Calculated properties

DFT-PBE predicts that tetragonal GeO2 (No. 119) (remark: doubtful) has a mean distance to the nearest neighbour of 1.780 Å and a mean distance from the Ge site to its 4 nearest neighbours of 1.782 Å.

DFT-PBE predicts that orthorhombic WMoCo2Al4 intermetallic (No. 25) (+1% (001) biaxial strain, out-of-plane dimension fixed) (remark: not the ground state) has a mean distance to the nearest neighbour of 2.604 Å, a shortest distance from Co to its first shell of neighbours of 2.570 Å and a longest distance from Co to its first shell of neighbours of 2.952 Å.

DFT-PBEsol predicts that Sc3AlO6 (Cm) (on the lattice of Ga3AlO6) (remark: doubtful) has a mean distance to the nearest neighbour of 1.848 Å and a mean distance from the Sc site to its first shell of neighbours of 1.997 Å.

DFT-PBEsol predicts that monoclinic tantalum nickel hydride (TaNiH) (No. 8) (constrained to the TaVH lattice) has a mean distance to the nearest neighbour of 1.858 Å and a mean distance from the Ni site to its 3 nearest neighbours of 1.707 Å.

DFT-PBEsol gives rhombohedral scandium zinc gallium oxide (ScZnGaO4) (No. 160) (constrained to the ScZnInO4 lattice) a mean distance to the nearest neighbour of 2.042 Å and a mean distance from the Ga site to its 6 nearest neighbours of 2.167 Å.

DFT-PBE predicts that LaFeO3 (Pm-3m) (on the lattice of LaAlO3) has a mean distance to the nearest neighbour of 2.068 Å and a mean distance from the Fe site to its 6 nearest neighbours of 1.910 Å.

DFT-r2SCAN gives monoclinic hafnium tantalum carbide (HfTaC2) (No. 8) (constrained to the HfZrC2 lattice) a mean distance to the nearest neighbour of 2.319 Å and a mean distance from the Ta site to its 6 nearest neighbours of 2.325 Å.

DFT-PBE predicts that orthorhombic FeMnPdNi intermetallic (No. 47) (constrained to the FePtPdNi lattice) has a mean distance to the nearest neighbour of 2.658 Å and a mean distance from the Mn site to its 12 nearest neighbours of 2.684 Å.

DFT-PBEsol gives monoclinic chromium molybdenum nitride (CrMoN2) (No. 8) (biaxially strained by +1.2% in the (100) plane) (remark: doubtful: the cells may differ in a second way, such as a distortion that only some of them made, so their differences needn't come from the stated change) a mean distance to the nearest neighbour of 2.029 Å, a shortest distance from Mo to its first shell of neighbours of 2.066 Å and a longest distance from Mo to its first shell of neighbours of 2.178 Å.

DFT-r2SCAN predicts that monoclinic Ge2Sb2Se2Te3 (No. 8) (under uniaxial strain of +1.5% in the [100] direction, other dimensions fixed) has a mean distance to the nearest neighbour of 2.710 Å, a shortest distance from Sb to its first shell of neighbours of 2.709 Å and a longest distance from Sb to its first shell of neighbours of 3.334 Å.

DFT-PBE gives tetragonal lithium platinum indium fluoride (LiPt2InF8) (No. 97) (constrained to the LiNi2InF8 lattice) a mean distance to the nearest neighbour of 2.013 Å and a mean distance from the Pt site to its 4 nearest neighbours of 1.978 Å.

DFT-PBEsol gives an isolated sheet of Ni2SeTe (uniaxially strained by -1.2% along a shortest lattice vector) a mean distance to the nearest neighbour of 2.339 Å, a height between the outermost atoms of 3.446 Å, a shortest distance from Se to its first shell of neighbours of 2.295 Å, a longest distance from Se to its first shell of neighbours of 2.329 Å and a transverse strain in the plane of 0.482 %.